Calculated properties

At the rev-vdW-DF2//r²SCAN+rVV10 level, the reaction [C11H19O2]* + RuO4 → [C11H19O2]O2RuO2* at a full inhibitor layer of 2,2,6,6-tetramethyl-3,5-heptanedione (enol) (bound by Hthd + OH* → C11H19O2* + H2O; 1.4 per nm²), less one molecule per cell, on amorphous SiO2 with 4.1×10¹⁴ OH/cm² (1.45 nm² cell) (remark: not checked against measurements; one patch of a glass that a learned potential made; other bonds change too; the slab has a lower form) shows a reaction energy (from the separated reactants to the adsorbed products) of -1.15 eV.
According to r²SCAN+rVV10, the reaction SiMe2(nBu)(NMe2) → C8H20NSi* + H* (by C-H scission; SiMe2(nBu)(NMe2) = butyl(dimethylamino)dimethylsilane) on Ru (0001), bare (1.01 nm² cell) (remark: not checked against measurements) has a reaction energy (from the separated reactants to the adsorbed products, with the surface annealed) of -2.59 eV.
According to rev-vdW-DF2, the reaction BO* → B* + O* on Mo(110) (remark: not checked against measurements) has a reaction energy (each species adsorbed separately) of -0.23 eV.
According to r²SCAN+rVV10, the reaction O-H* + Hf(NMe2)4 → O-Hf(NMe2)3* + HNMe2 (Hf(NMe2)4 = tetrakis(dimethylamido)hafnium) at a full inhibitor layer of acetylacetone (enol) (bound by Hacac + OH* → C5H7O2* + H2O; 3.3 per nm²), less one molecule per cell, on amorphous HfO2 with 6.7×10¹⁴ OH/cm² (1.19 nm² cell) (remark: not checked against measurements; a surface atom is drawn up, over an unknown barrier; one patch of a glass that a learned potential made) has a reaction energy (from the separated reactants to the adsorbed products) of -0.38 eV and a reaction energy (from the separated reactants to the separated products) of 0.25 eV.
At the optB88-vdW//rev-vdW-DF2 level, the splitting of surface-bound Ta(CH3O)2(NH3) into surface-bound Ta(CH3O)2 and NH3 on the nitrogen-terminated (10-11) face of the epsilon phase of TaN (remark: this method puts whole depositions too far uphill) shows a reaction energy (each species adsorbed separately) of -0.61 eV.
At the HSE06-D3(BJ)//r²SCAN+rVV10 with a CCSD(T) cluster correction level, the reaction GeH3* + H* → GeH2* + H2(g) (elimination from an adsorbed fragment; the group's H leaves with the other site's H, and its Ge atom bonds to that site) at the two atoms of one dimer (Si-GeH3 and Si-H) on otherwise H-terminated Si(001)-(2×1) (2.36 nm² cell) (remark: not checked against measurements) shows a reaction energy (to the separated products) of 1.40 eV, a reaction energy (to the adsorbed products, before desorption) of 1.32 eV and a desorption energy of the gaseous product of 0.07 eV.
According to rev-vdW-DF2, the reaction Ni(iPr-dad)2* → Ni(CH3CH(CH3)NCHCHNC(CH3)CH3)(iPr-dad)* + H* on Al/Ni-terminated NiAl(110) (iPr-dad: 1,4-diisopropyl-1,4-diazabutadiene) (remark: this method puts whole depositions too far uphill) has a reaction energy (each species adsorbed separately) of -1.08 eV.
According to r²SCAN+rVV10//rev-vdW-DF2, the surface reaction CH3N(C)CH2(ads) + O(ads) → CH3N(C)CH(ads) + OH(ads) on W(110) (remark: not checked against measurements) has a reaction energy (each species adsorbed separately) of 0.78 eV.
According to RPBE//rev-vdW-DF2, the reaction TiCl* → Ti* + Cl* on Si-terminated C49-TiSi2(021) (axes a < c < b) (remark: this method puts whole depositions too far uphill) has a reaction energy (each species adsorbed separately) of 0.89 eV.
According to r²SCAN+rVV10//rev-vdW-DF2, CH* → C* + H* on Cu(111) (remark: not checked against measurements) has a reaction energy (each species adsorbed separately) of 1.13 eV.
At the r²SCAN+rVV10//rev-vdW-DF2 level, the reaction CoCl* + H* → Co* + HCl* on Al/Co-terminated CoAl(110) (remark: this method puts whole depositions too far uphill; the energy of spin polarization is rev-vdW-DF2's; the program warned about an electronic state; the slab's lower magnetic state isn't used) shows a reaction energy (each species adsorbed separately) of 2.26 eV.
At the optB88-vdW//rev-vdW-DF2 level, the reaction Rh(hfac)* + H* → Rh* + Hhfac* on Rh(211) (Hhfac: hexafluoroacetylacetone (enol), hfac: hexafluoroacetylacetonate) (remark: this method puts whole depositions too far uphill) shows a reaction energy (each species adsorbed separately) of 0.19 eV.